Computed values

formula & symmetry & system & theory & remark & result \\
\hline
PtAg$_{3}$Cu$_{4}$ & R3m & - & PET-OMat-S (machine-learned potential) & - & single-crystal elastic constant C44 27.97 GPa \\
Sn2GeSeTe2 & P3m1 & - & DFT (PBE) & - & single-crystal elastic constant C13 20.36 GPa; single-crystal elastic constant C33 36.35 GPa; single-crystal elastic constant C44 21.84 GPa; Poisson's ratio (Hill) 0.243; polycrystalline longitudinal sound velocity 3.126 km s⁻¹; transverse sound velocity v$_{t}$ of the polycrystalline aggregate 1.821 km s⁻¹ \\
Cu2MnSn & Cmcm & (001) surface, 8.6 Å film & WC & - & electronic DOS in a window of about ±0.2 eV centered on the Fermi energy 0.501 states/eV per atom; largest on-site spin moment 3.710 Bohr magnetons \\
Ge3SiO8 & P2/m & N substituting for O (site 3 of 4), 3.12% N & DFT (LDA) & - & total spin magnetic moment of the cell 1 Bohr magnetons; largest on-site spin moment 0.824 Bohr magnetons \\
ZnV$_{2}$O$_{6}$ & C2 & neutral vacant O site (site 3 of 3), 36 atoms per supercell & DFT (PBE) & - & total spin magnetic moment of the cell 2 Bohr magnetons \\
PbSnSSe & R3m & neutral S-on-Sn antisite, vs. pure elements, 28 atoms/cell & DFT (PBE) & doubtful: it includes the strain energy of another functional's geometry & E$_{form}$ 2.05 eV \\
NaLiAg$_{8}$Cl$_{10}$ & P$\bar{1}$ & - & GFN1-xTB (tight binding) & doubtful: it relaxed to a cell whose proportions differ from the given one's by over 8% & volume 19.8 Å³/atom \\
TaO2 & I41/amd & (110) surface, 5.7 Å film & DFT (PBEsol) & - & electronic DOS in a window of about ±0.2 eV centered on the Fermi energy 0.377 states/eV per atom \\
W3MoSi8 & Immm & (010) surface, 7.9 Å film & DFT (r2SCAN) & - & work function Φ 4.63 eV \\
TiGeSi(001) surface & C2/c & 8.6 Å thick film & DFT (PBE) & doubtful: it includes the strain energy of another functional's geometry & surface energy per unit area 1.64 J/m2 \\
Heusler MnRh$_{2}$Ge(110) surface & - & 6.4 Å thick film & DFT (r2SCAN) & - & theoretical E$_{gap}$ 0.00 eV \\
SnPtS$_{4}$ & P2/m & - & HSE06@PBE & - & theoretical E$_{gap}$ 1.33 eV \\
CuTlSe2 & I-42d & (110) surface, 6.2 Å film & DFT (r2SCAN) & - & EA 4.72 eV \\
BiGeSbTe₄ & R3m, #160 & nanosheet, number of layers: 2 & rev-vdW-DF2 & doubtful & EA 4.38 eV \\
HfRuP & P31m & As incorporated on the P sublattice (next to 6 Hf and 3 Ru), 1 out of 9 & DFT (PBEsol) & - & electronic DOS in a window of about ±0.4 eV centered on the Fermi energy 0.498 states/eV per atom \\
CrOCl & Pmmn & atomically thin sheet, layer count 1 & DFT (PBE) & - & EA 4.80 eV \\